With DFT-r2SCAN, we obtain for the Zn-doped Σ5 (210)[001] symmetric tilt grain boundary in bcc W (number of solute atoms per unit GB area = 1.11 nm⁻²) (remark: this method missed its lab check) an energy change on moving the solute from its most stable bulk W site to the most stable segregation site (negative if bound) of -1.27 eV.